Computed values

Q: What does r2SCAN give for silver substituting for gallium (Ag_{Ga}) in ordered Ga0.75Al0.25P (space group P-43m, No. 215) (an ordered alloy)?
A: The nearest-neighbor Ag-P distance (charge state +1) is 2.47 Å, the displacement of Ag from the lattice site in charge state +1 is 0.01 Å, the nearest-neighbor Ag-P distance (charge state -1) is 2.44 Å, the displacement of Ag from the lattice site in charge state -1 is 0.02 Å, the nearest-neighbor Ag-P distance (charge state -2) is 2.44 Å and the displacement of Ag from the lattice site in charge state -2 is 0.00 Å.